DFT results

Within PET-OMat-S (machine-learned potential), tetragonal Ir3NiSi2 [P-4m2] is found to have a lowest optical-branch frequency at the BZ center (negative for an imaginary mode) of 97.15 cm-1.
monoclinic Ca3Al2As4 [C2/c] was studied in r2SCAN, where its lowest optical-branch frequency at the BZ center (negative for an imaginary mode) equals 72.39 cm-1.
Within r2SCAN+D3(BJ), rhombohedral C5P4 [R3c] is found to have a lowest optical-branch frequency at the BZ center (negative for an imaginary mode) of 32.62 cm-1.
Within r2SCAN, monoclinic KLaTi2O6 [C2/m] (uniaxially strained by +2% along [010]) is found to have a lowest optical-branch frequency at the BZ center (negative for an imaginary mode) of 24.83 cm-1, an orientationally averaged electronic relative permittivity ε_r,∞ of 3.478 and a n_avg (long-wavelength limit, mean over directions) of 1.865.
PtTe [R-3m] (+2.4% uniaxial strain along [1-100]) was studied in rev-vdW-DF2, where its lowest optical-branch frequency at the BZ center (negative for an imaginary mode) equals 85.31 cm-1.
monoclinic ZrTiTe4 [P2/m] (applied [010]–[100] shear of +3.6%) was studied in rVV10, where its lowest optical-branch frequency at the BZ center (negative for an imaginary mode) equals 68.14 cm-1.
Within PBEsol, tetragonal LiCuGa2Se4 [I-4] (uniaxially strained by +1.5% along [110]) is found to have a lowest optical-branch frequency at the BZ center (negative for an imaginary mode) of 62.68 cm-1.
rhombohedral Al5As2Sb3 [R-3m] ((11-20) biaxial strain, ε = -3%) was studied in PBEsol, where its lowest optical-branch frequency at the BZ center (negative for an imaginary mode) equals 49.18 cm-1.
tetragonal NiPt5Fe2 [I4/mmm] ((001) biaxial strain, ε = -2.4%) was studied in EAM (force field), where its lowest optical-branch frequency at the BZ center (negative for an imaginary mode) equals 53.09 cm-1.
rhombohedral Cu3TaSSe3 [R3m] was studied in r2SCAN, where its lowest optical-branch frequency at the BZ center (negative for an imaginary mode) equals 75.57 cm-1, its lattice thermal conductivity at 300 K, averaged over x, y and z equals 5.076 W/m-K, its basal-plane (⊥ c) lattice thermal conductivity at T = 300 K equals 5.137 W/m-K, its c-axis phonon thermal conductivity κ_ph at T = 300 K equals 4.954 W/m-K and its average lattice thermal conductivity of the isotopically pure crystal at 300 K equals 5.137 W/m-K.
rhombohedral In3Al2PSb4 [R3m] was studied in PET-OMat-S (machine-learned potential), where its lowest optical-branch frequency at the BZ center (negative for an imaginary mode) equals 25.82 cm-1.
hexagonal TiPtSi [P-62m] was studied in r2SCAN, where its lowest optical-branch frequency at the BZ center (negative for an imaginary mode) equals 69.46 cm-1.
Within r2SCAN, Heusler NbCo2Al [Fm-3m] (+1.5% shear strain between [001] and [110]) is found to have a lowest optical-branch frequency at the BZ center (negative for an imaginary mode) of 219.2 cm-1.
tetragonal YCuMnGe2 [I-4m2] was studied in HSE06, where its lowest optical-branch frequency at the BZ center (negative for an imaginary mode) equals 91.68 cm-1.
Within r2SCAN+D3(BJ)-ATM, chalcopyrite CuBS2 ((100) biaxial strain, ε = +2.25%) is found to have a lowest optical-branch frequency at the BZ center (negative for an imaginary mode) of 101.7 cm-1, an orientationally averaged electronic relative permittivity ε_r,∞ of 7.815 and a n_avg (long-wavelength limit, mean over directions) of 2.796.
Within MACE-MPA-0 (machine-learned potential), TiCu3 [P63/mmc] is found to have a lowest optical-branch frequency at the BZ center (negative for an imaginary mode) of 61.90 cm-1.
Within PET-OMAD-S+D3(BJ) (machine-learned potential), hexagonal BaMgPH [P63mc] ((0001) biaxial strain, ε = -1%) is found to have a lowest optical-branch frequency at the BZ center (negative for an imaginary mode) of 71.40 cm-1.
Within HSE06, RuPtO4 [Cmmm] (-2.4% biaxial strain in the (001) plane) (remark: doubtful: the run may have ended in a false, metastable or unconverged electronic or spin state) is found to have a lowest optical-branch frequency at the BZ center (negative for an imaginary mode) of -1141 cm-1.
rhombohedral Mn2GaB6 [R-3m] was studied in r2SCAN, where its lowest optical-branch frequency at the BZ center (negative for an imaginary mode) equals 118.2 cm-1.
Within PBEsol, monoclinic ScBiO4 [C2/c] is found to have a lowest optical-branch frequency at the BZ center (negative for an imaginary mode) of 78.23 cm-1.
orthorhombic Ca2PdNiZn [Imm2] ((001) biaxial strain, ε = +3%) was studied in PET-OMat-S (machine-learned potential), where its lowest optical-branch frequency at the BZ center (negative for an imaginary mode) equals 93.91 cm-1.
Within r2SCAN, rhombohedral CuNiGe4 [R-3m] is found to have a lowest optical-branch frequency at the BZ center (negative for an imaginary mode) of 60.38 cm-1.
L10 VPt ((001) biaxial strain, ε = -1%) was studied in MEAM (force field), where its lowest optical-branch frequency at the BZ center (negative for an imaginary mode) equals 211.6 cm-1.
MgNiO2 [I41/amd] (+2% biaxial strain in the (001) plane, other dimensions held) was studied in rigid-ion Morse (force field) (remark: not the ground state), where its lowest optical-branch frequency at the BZ center (negative for an imaginary mode) equals 171.4 cm-1.